Calculated properties

Within linear response in r2SCAN, Y4PtGa3 [Imm2, orthorhombic] is found to have an electron-phonon coupling constant of 0.38. Within linear response in r2SCAN, Pd6Ag2S [Fm-3m, cubic] is found to have an electron-phonon coupling constant of 0.30. Within linear response in PBEsol, LiNiBe4 [F-43m, cubic] is found to have an electron-phonon coupling constant of 0.49. Within linear response in r2SCAN, Zr5O2 [C2/c, monoclinic] is found to have an electron-phonon coupling constant of 0.29. Within linear response in r2SCAN, ScHf [P-6m2, hexagonal] is found to have an electron-phonon coupling constant of 0.60. Within linear response in r2SCAN, SrCo2In9 [P6/mmm, hexagonal] is found to have an electron-phonon coupling constant of 0.17. Sc2N [Fd-3m, cubic] (spin-orbit: if heavy) was studied in linear response in r2SCAN, where its electron-phonon coupling constant equals 0.36. Within linear response in r2SCAN, Ti2AlC MAX phase [P63/mmc] is found to have an electron-phonon coupling constant of 0.16. Within linear response in r2SCAN, TcCuAl2 [Fm-3m, cubic] is found to have an electron-phonon coupling constant of 0.38. Within linear response in r2SCAN, Mg8In [I4/mmm, tetragonal] is found to have an electron-phonon coupling constant of 0.29. Within linear response in r2SCAN, Zr3N2 [R-3c, rhombohedral] is found to have an electron-phonon coupling constant of 0.37. DyRuB2 [Pnma, orthorhombic] was studied in linear response in r2SCAN, where its electron-phonon coupling constant equals 1.13. Within linear response in PBEsol, Pt7Sb [Fm-3m, cubic] is found to have an electron-phonon coupling constant of 0.52. Within linear response in PBEsol, CaNi5Si2 [Immm, orthorhombic] is found to have an electron-phonon coupling constant of 0.25. Within linear response in PBEsol, LaHg2 [P6/mmm, hexagonal] is found to have an electron-phonon coupling constant of 0.73. CaCu6In6 [Immm, orthorhombic] was studied in linear response in r2SCAN, where its electron-phonon coupling constant equals 0.31. Within linear response in r2SCAN, cubic Laves phase LuAl2 is found to have an electron-phonon coupling constant of 0.345. PdGe2 [Pnnm, orthorhombic] was studied in linear response in PBEsol, where its electron-phonon coupling constant equals 0.439. Ca2Pd4As3 [I-4m2] was studied in linear response in r2SCAN, where its electron-phonon coupling constant equals 0.57. Within linear response in r2SCAN, SmPtGe [Pnma, orthorhombic] is found to have an electron-phonon coupling constant of 0.598. La2Cu15Al2 [R-3m, rhombohedral] was studied in linear response in r2SCAN, where its electron-phonon coupling constant equals 0.48. Within linear response in r2SCAN, ZrMo2Al4 [I4/mmm, tetragonal] is found to have an electron-phonon coupling constant of 0.28. Sc2Ni3Be [R-3m] (spin-orbit: if heavy) was studied in linear response in r2SCAN, where its electron-phonon coupling constant equals 0.33. Dy2Hg3 [I4/mmm] was studied in linear response in r2SCAN, where its electron-phonon coupling constant equals 0.44.